{"compound": "SrGa2S4 (strontium thiogallate)", "space_group": "#97", "method": "r2SCAN meta-GGA", "volume [Å³ per atom]": 23.8}
{"compound": "Ru2CoCu", "space_group": "P-6m2", "method": "r2SCAN meta-GGA", "volume [Å³ per atom]": 12.6}
{"compound": "CaCu2Ge", "space_group": "#194", "method": "PET-MAD-S 1.6 (machine-learned potential)", "volume [Å³ per atom]": 18.5}
{"compound": "Sr2IrBiO6", "space_group": "P-1", "method": "HSEsol", "remark": "not the ground state; doubtful", "volume [Å³ per atom]": 14.0}
{"compound": "Cu4In3Sn3BiSb", "space_group": "#6", "method": "GGA-PBEsol", "volume [Å³ per atom]": 21.9}
{"compound": "TiPdNiSn", "space_group": "#216", "method": "PET-OMat-S (machine-learned potential)", "volume [Å³ per atom]": 15.7}
{"compound": "Y2Se2Te", "space_group": "#71", "method": "GGA-PBEsol", "volume [Å³ per atom]": 30.9}
{"compound": "Ti8Si2CN3", "space_group": "#8", "method": "r2SCAN meta-GGA", "volume [Å³ per atom]": 12.2}